Calculated properties

| Compound | Space group | Method | Strongest infrared line [cm-1] | Strongest infrared line's intensity [km/mol] | Total infrared intensity [km/mol] | Highest polar longitudinal frequency [cm-1] |
|---|---|---|---|---|---|---|
| monopotassium cyanamide (CHKN₂) | P2₁2₁2₁, No. 19 | r2SCAN+rVV10 and r2SCAN | 2162 | 553 | 3447 | 3309 |